PBE+D3(BJ) gives Zn2SO4 in P2/c, No. 13 ((001) plane strained biaxially by +0.75%) a calculated smallest direct gap of 3.089 eV.